First-principles data

LaYAl2O6 in R32, #155 / PBE / a-axis length: 5.370 Å / unit-cell parameter c: 13.02 Å